First-principles data

At the HSE06 ΔSCF on r2SCAN+rVV10 geometries level, a surface Zn atom (bonded to 2 F and O, and to Cl of the adsorbate; 1.2 Å below the adsorbate-free surface's top heavy atom) beside reacted SiMe3Cl (split into C3H9Si (on F) and Cl (on Zn)) on fluorinated wurtzite ZnO(10-10) slab, 11.9 F per nm² (at a coverage of 0.75/nm²) (remark: its lab check passed, but had no case like this; the surface is metastable, as it has a lower form; other products may be lower) shows a core-level Zn 2p3/2 binding-energy shift (relative to the substrate's own line) of 0.77 eV.